Calculated properties

## 2H-WSe2 (P63/mmc) substitutionally doped with oxygen to 6.7×10²⁰ cm⁻³ (2.08% of the selenium sites), bulk layered crystal, periodic array of neutral dopants, at the undoped r2SCAN+rVV10 lattice, no spin-orbit coupling
TASK on r2SCAN+rVV10 geometries results
remark: not checked against measurements
band velocity relative to the undoped band's (corrected for the array's band folding, conduction band, at the level that one electron per dopant would reach): 0.97
spectral weight kept by the unfolded band (conduction band, at the level that one electron per dopant would reach): 89 %
share of the band on O (conduction band, at the level that one electron per dopant would reach): 0.2 %
share of the band on the replaced atom before doping (conduction band, at the level that one electron per dopant would reach): 0.5 %